| compound | space group | method | remark | energy of mixing from ScRhNi2 and YRhNi2 in the P4/mmm structure [meV/atom] |
|---|---|---|---|---|
| Ni6Rh3Sc2Y | C2/m | optB86b-vdW | doubtful: it includes the strain energy of another functional's geometry | 7.038 |